Al₂PAs (No. 115) (under biaxial strain of -3% in the (110) plane) was studied in GFN1-xTB (tight binding), where its energy relative to the unstrained structure equals 11.92 meV atom⁻¹ and its avg. in-plane stress (+ = tension) equals -3.096 GPa. delafossite CuInO₂ (No. 166) (uniaxial strain ∥ [11-20]: +0.75%) was studied in AM05, where its energy relative to the unstrained structure equals 0.365 meV atom⁻¹ and its σ_uniaxial (tensile > 0) equals 0.954 GPa. Within DFT (r2SCAN), K₂LaYO₄ (No. 10) (strained +2.25% in shear between [010] and [001]) is found to have an energy relative to the unstrained structure of 0.912 meV atom⁻¹ and a σ_shear of 0.750 GPa. HgZn₃Se₂Te₂ (No. 160) (+2% uniaxial deformation along [1-100], cell otherwise fixed) was studied in Stillinger-Weber (force field), where its energy relative to the unstrained structure equals 3.171 meV atom⁻¹ and its σ_uniaxial (tensile > 0) equals 1.850 GPa.